First-principles data

beta-WB [Cmcm] by PET-MAD-S 1.6 (machine-learned potential) -> enthalpy of formation -0.40 eV/atom [experimental value: WB (α, tetragonal Bg α-MoB-type, I41/amd): formation enthalpy = -63 kJ/mol (298 K)]
TiPt<sub>2</sub>S<sub>2</sub>Se<sub>4</sub> [#156], using the HfPt<sub>2</sub>S<sub>2</sub>Se<sub>4</sub> cell parameters by r²SCAN+D3(BJ) (remark: without LO-TO splitting) -> highest Γ-point phonon frequency 320 cm-1